Simulation summary

With PBEsol, we obtain for Cu8 Se1 (space group I4/mmm, tetragonal) a K0 of 147 GPa.